Simulation summary

| Formula | Symmetry | Case | lab value | Theory | Remark | Result |
|---|---|---|---|---|---|---|
| BaSnF4 | P4/nmm | sheet, 2 layers | - | rev-vdW-DF2 | - | ionization potential 5.77 eV |
| ordered Ga₀.₅Al₀.₅As | Cm, No. 8 | - | - | r2SCAN | - | energy of formation -0.53 eV per atom |
| ordered Zn₀.₂₅Cd₀.₇₅O | Pm3̄m, No. 221 | - | - | PBEsol | - | density of states within about 0.4 eV of the Fermi level 0.221 states/eV per atom; shear modulus (Hill average) 51.11 GPa; Young's modulus (Hill average) 137.9 GPa; Poisson's ratio (Hill average) 0.349; longitudinal speed of sound in a polycrystal 5.279 km/s; transverse speed of sound in a polycrystal 2.541 km/s |
| zincblende cuprous chloride(110) surface | F4̄3m, No. 216 | 5.6 Å slab | - | r2SCAN+D3(BJ) | - | electron affinity 3.72 eV |
| MoSeTe | P6₃mc, No. 186 | at a (0001) biaxial strain of +1% | - | r2SCAN | - | computed widest gap near the Fermi level 0.626 eV; computed gap between filled and empty levels 0.626 eV |
| 2H-carborundum | P6₃mc, No. 186 | - | SiC (phase not stated): formation enthalpy = -65.3 kJ/mol (298 K, marked uncertain) | r2SCAN | - | energy of formation -0.36 eV per atom |
| N₆Sc₅Y | C2/m, No. 12 | - | - | PBE | - | shear modulus (Hill average) 144.2 GPa; Young's modulus (Hill average) 344.8 GPa; Poisson's ratio (Hill average) 0.195; longitudinal speed of sound in a polycrystal 9.127 km/s; transverse speed of sound in a polycrystal 5.617 km/s; elastic Debye temperature 805.1 K |
| Al₂Ga₃NP₄ | R3m, No. 160 | - | - | LDA | doubtful: it includes the strain energy of another functional's geometry | energy of formation -0.47 eV per atom |
| HfSe₂Te₂W | P6̄m2, No. 187 | As substitutional on Te (AsTe), 1 in every 8 substituted | - | PET-MAD-S 1.6 (machine-learned potential) | doubtful: it includes the strain energy of another functional's geometry | substitution energy 0.63 eV |
| rutile SnO2 | P42/mnm | (001) surface, 9.7 Å film | - | PBE | - | mean distance to the nearest neighbour 2.021 Å; distance between the film's outermost nuclei 8.337 Å; shortest distance between two atoms 1.982 Å |
| O₄SnZn₃ | Cm, No. 8 | - | - | PBEsol | - | hole mass (harmonic mean over directions) 2.751 m_e |
| Al₄CuRh | I422, No. 97 | - | - | PET-OMAD-S (machine-learned potential) | - | elastic constant C44 23.57 GPa; Poisson's ratio (Hill average) 0.428 |
| AlGaNP(112̄0) surface | P3m1, No. 156 | 3.5 Å slab | - | LDA | - | ionization potential 5.77 eV |
| Hf₂IPSi₂ | P4mm, No. 99 | neutral Si vacancy (VSi), 24-atom supercell, elemental reference states | - | PET-OMat-S (machine-learned potential) | - | defect formation energy 2.06 eV |
| In2GaAlP4 | Cm | (010) surface, 10.0 Å film | - | LDA | - | electron affinity 4.22 eV |
| CuN₂P(110) surface | I4̄2d, No. 122 | 4.6 Å slab | - | PBE+D4 | - | electron affinity 4.13 eV |
| carobbiite (potassium fluoride) | - | (110)-oriented surface, 16.9 Å slab | KF (Fm-3m): ionisation energy = 10.44 eV (photoelectric threshold) | PBE+D3(BJ) | - | ionization potential 5.61 eV |
| BiAlS3 | P3m1 | sheet, 1 layer | - | HSEsol | doubtful | ionization potential 5.62 eV |
| MgO | Fm-3m | (110) surface, 19.3 Å film | MgO (Fm-3m): electron affinity = 1 eV | r2SCAN+D4 | - | electron affinity 2.10 eV |
| cubic dititanium carbide | - | neutral C vacancy (VC), supercell size: 24 atoms | - | PBE | - | mean outward shift of the defect site's first shell of neighbours 0.021 Å; largest shift of a host atom 0.048 Å |
| alpha-TiCl3 | R-3 | - | formation enthalpy = -172.5 kcal/mol (BiI3 type, 298 K) | LDA | doubtful: it includes the strain energy of another functional's geometry | energy of formation -1.84 eV per atom |
| NiAg2Al3 | P4/mmm | neutral Al-on-Ni antisite, 24-atom cell, from the pure elements | - | LAK | doubtful: it includes the strain energy of another functional's geometry | defect formation energy 2.82 eV |
| BiSb3Se3Te3 | Pm | sheet, 1 layer | - | PBE+D3(BJ) | - | computed band gap 0.75 eV |
| BiSbSnTe₄ | R3m, No. 160 | two-dimensional crystal, 1 ML | - | LDA | - | cleavage energy 0.36 J/m² |